Simulation summary

HSE06 predicts that In substituting for Hg in MgHgTe2 (Pmn21) (1 in 8) has a substitution energy E$_{sub}$ of 0.39 eV.
r2SCAN+rVV10 predicts that iridium substituting for cobalt (Ir$_\text{Co}$) (site 1 of 8) in NbVCo$_2$Ge$_2$ (Pm) (sublattice concentration 1/16) (remark: doubtful: it includes the strain energy of another functional's geometry) has a substitution energy E$_{sub}$ of -0.05 eV.
r2SCAN gives aluminum substituting for titanium (AlTi) in δ′-dititanium nitride (sublattice concentration 1/20) a substitution energy E$_{sub}$ of 1.62 eV.
PBEsol predicts that scandium substituting for titanium (ScTi) (site 2 of 2) in Sr$_2$Ti$_3$O$_8$ (C2/m) (sublattice concentration 1/6) has a substitution energy E$_{sub}$ of 1.71 eV.
HSE06 predicts that Nb substituting for Pd in Pd (Fm-3m) (1 in 27) has a substitution energy E$_{sub}$ of -3.93 eV.
PBEsol+D3 predicts that gallium substituting for indium (GaIn) in In$_2$Bi$_2$Se$_5$ (P$\bar{3}$m1) (sublattice concentration 1/14) (remark: doubtful: it includes the strain energy of another functional's geometry) has a substitution energy E$_{sub}$ of 0.26 eV.
BLYP predicts that tellurium substituting for sulfur (TeS) in Y$_4$SnN$_2$S (P$\bar{6}$m2) (sublattice concentration 1/4) (remark: doubtful: it includes the strain energy of another functional's geometry) has a substitution energy E$_{sub}$ of 2.65 eV.
r2SCAN gives Hg substituting for Ga in SrPtGa (P63/mmc) (1 in 8) a substitution energy E$_{sub}$ of 0.57 eV.
HSE06 predicts that Sn substituting for Ge in Sc5Ge2Te2 (Cmce) (1 in 8) has a substitution energy E$_{sub}$ of 0.68 eV.
MS-PBEl gives gallium substituting for arsenic (GaAs) in CaNi$_2$SiAs (I4mm) (sublattice concentration 1/5) (remark: doubtful: it includes the strain energy of another functional's geometry) a substitution energy E$_{sub}$ of 0.67 eV.
OFR2 predicts that Y substituting for Ti in Heusler TiCo2Al (Fm-3m) (1 in 8) (remark: doubtful: it includes the strain energy of another functional's geometry) has a substitution energy E$_{sub}$ of 1.94 eV.
vdW-DF-cx predicts that germanium substituting for arsenic (GeAs) (next to 4 In) in ordered In$_{0.6}$Ga$_{0.4}$As$_{0.4}$Sb$_{0.6}$ (C2) (sublattice concentration 1/6) (remark: doubtful: it includes the strain energy of another functional's geometry) has a substitution energy E$_{sub}$ of 0.91 eV.
GAM gives Pb substituting for Sn in Cu2ZnSnS4 (Pmn21) (1 in 4) (remark: doubtful: it includes the strain energy of another functional's geometry) a substitution energy E$_{sub}$ of 1.14 eV.
r2SCAN+rVV10 predicts that cobalt substituting for rhodium (CoRh) in a sheet of RhAlCl$_6$ (sublattice concentration 1/4) (remark: doubtful: it includes the strain energy of another functional's geometry) has a substitution energy E$_{sub}$ of 0.01 eV.
mBEEF predicts that O substituting for P in Ba2MgP2 (Ibam) (1 in 12) (remark: doubtful: it includes the strain energy of another functional's geometry) has a substitution energy E$_{sub}$ of -1.04 eV.
r2SCAN gives calcium substituting for strontium (CaSr) in strontium hexaboride (Pm$\bar{3}$m) (sublattice concentration 1/8) a substitution energy E$_{sub}$ of 0.38 eV.